Nb2Mn3Pt (space group R-3m, no. 166), Pt(Nb)× defect, 24-atom cell, μ_i = μ_i(pure element) by GGA-PBEsol => formation enthalpy 0.32 eV
Na3LiH4Se4 (space group P2, no. 3) by r²SCAN => speed of sound (shear waves, polycrystal) 1.200 km/s, θ_D from elastic constants 141.6 K
SbFeO2F2 (space group C2/c, no. 15), Hf(Sb) defect, 1 in every 6 substituted by r²SCAN => a 11.69 angstrom, b-axis lattice constant 5.027 angstrom, length of lattice vector c 5.589 angstrom, ⟨d⟩ from the doped site to its 4 NNs 2.064 angstrom, volume change per atom 1.251 %
MoRh2Co (space group I4/mmm), neutral Mo vacancy, 32-atom cell, from the pure elements by GGA-PBEsol => formation enthalpy 3.16 eV
Al8PAs3Sb4 (space group R3m, no. 160) by TASK => computed width of the largest electronic gap close to E_F 1.256 eV, computed energy gap between occupied and unoccupied states 1.256 eV
AgIn3 (space group P-6m2), (11-20) surface, 6.5 Å film by r²SCAN => average nearest-neighbor distance 2.836 angstrom, geometric slab thickness excluding atomic radii 4.924 angstrom, closest atom–atom distance 2.810 angstrom
xifengite (Fe5Si3), Sb(Fe) defect (15-fold site), 1 in every 20 substituted by HSE06 => energy of substitution 3.01 eV
Li5ReN4 (space group Pmmn, no. 59), (010)-oriented surface, film 10.0 angstroms in thickness by HSE06 => E_vac − E_CBM 1.37 eV
Sc4FeBi (space group C2/c, no. 15), (001)-oriented surface, film 10.3 angstroms in thickness by HSE06 => E_vac − E_F 3.23 eV
Ta8Nb (space group I4/mmm, no. 139), (110)-oriented surface, film 13.9 angstroms in thickness by GGA-PBEsol => mean density of states in a window of roughly ±0.2 eV centred on E_F 1.336 states/eV per atom
Hf5Zr2N2 (space group C2/m, no. 12), C(N) defect, 1 in every 8 substituted by GGA-PBEsol => mean density of states in a window of roughly ±0.4 eV centred on E_F 0.870 states/eV per atom
rock-salt ScS (space group Fm-3m, no. 225), Ga(Sc) defect, 1 in every 16 substituted by GGA-PBEsol => mean density of states in a window of roughly ±0.4 eV centred on E_F 0.471 states/eV per atom